Computed values

According to harmonic transition-state theory on RPBE//rev-vdW-DF2, conversion of the ring species cyclo[CCHCH2CHCHCHCH2CH]* to cyclo[CCCH2CHCHCHCH2CH]* with release of H* onto Rh(111) has a log10 of the forward rate constant in s⁻¹ (200 °C) of 8.9, a log10 of the forward rate constant in s⁻¹ (300 °C) of 9.6, a log10 of the forward rate constant in s⁻¹ (400 °C) of 10.1 and a log10 of the backward rate constant in s⁻¹ (300 °C, per site at unit coverages) of 7.9. At the r2SCAN-D4//ωB97X-D3(BJ) level, the gas-phase dissociative ionization e⁻ + MoCl2(OMe) → MoCl(OMe)⁺ + Cl + 2 e⁻ (remark: not checked against measurements) shows a thermochemical threshold energy at 0 K of 11.60 eV. At the r2SCAN-D4//ωB97M-V level, the gas-phase reaction SeH(CF3) → Se + CHF3 (remark: not checked against measurements; the products need a change of spin) shows an activation enthalpy at 298 K (one step) of 256.3 kJ/mol. At the r2SCAN-D4//ωB97X-D3(BJ) level, gaseous Ru(OH)2 (name: dihydroxoruthenium) (remark: not checked against measurements; a ground state's spin is unsure) shows an adiabatic ionization energy of 8.43 eV. According to ωB97M-V with measured sublimation enthalpies, the reaction Ru(cod)(CO)3(g) + 8 NH3(g) → Ru(s) + 8 HCN(g) + 3 CO(g) + 14 H2(g) (cod: 1,5-cyclooctadiene) (remark: this method missed its lab check) has a reaction enthalpy at 298 K of 15.84 eV. According to r²SCAN, a substitutional Sc dopant (Sc_{C}) in C (Fd-3m, #227) has a distance from the Sc atom to its nearest neighbour, C (charge -1) of 1.86 Å and a displacement of the Sc atom from the lattice site (charge -1) of 0.11 Å. According to r2SCAN+rVV10, the etch step (*N)2(*NH)HfF + HF(g) → (*N)2HfF2···*NH2 (HF adding across the Hf-N back bond (to *NH); Hf in place of the reacting Si atom; the site also has a dative bond to *NH) on NH2/NH-terminated β-Si3N4(0001) (6.0 NH2/nm², 6.0 NH/nm²) (1.50 nm² cell) (remark: charges from the smooth valence density) has a Bader charge of the reacting Hf atom at the transition state of 2.48 e, a Bader charge of the reacting N atom at the transition state of -1.81 e, a Bader charge of the reacting F atom at the transition state of -0.80 e and a Bader charge of the reacting H atom at the transition state of 0.76 e. At the PBEsol on r2SCAN geometries level, one impact of a neutral 25 eV Ar atom on rearranged form of amorphous SiO2 with F (incident along the normal, on a line that passes 0.81 Å from F at the top and 1.47 Å from Si 1.3 Å below the top, slab at 0 K, at the moment of the greatest force on the projectile) (remark: not checked against measurements; one trajectory, not a mean; a learned potential made the glass) shows a potential energy (relative to the slab at rest and the projectile far away) of 7.75 eV. According to ωB97M-V//ωB97X-D3(BJ), the gas-phase protolysis MoCp(CO)2(NO) + HI → MoI(CO)2(NO) + CpH (remark: this method missed its lab check on activation energies) has an activation enthalpy at 298 K (from separated reactants, singlet path) of 100.0 kJ/mol. According to r2SCAN+rVV10, RuCp2 adsorbed on Si(100)-(2×1), with one OH and one H on each dimer, and every OH on the same side of the row (coverage 0.85 per nm², intact) (remark: not checked against measurements) has an adsorption energy (negative if bound) of -0.85 eV. At the DLPNO-CCSD(T)/CBS//B3LYP-D4 plus ωB97M-V/SMD solvation level, the aqueous reaction H2O2 + SiF(OH)2(SiH3) → H2O + SiF(OH)2(OSiH3) (undissociated molecules at 1 mol/L in pure water, no explicit solvent) (remark: checked against only a few measurements) shows a Gibbs energy of reaction at 25 °C of -556.0 kJ/mol. At the rev-vdW-DF2 level, adsorbed SiH3 on Co(0001) shows a net Bader charge on the adsorbate of 0.06 e, a work function change on adsorption (one adsorbate per 0.85 nm²) of -0.34 eV and a highest harmonic wavenumber of the adsorbate of 2144 cm-1.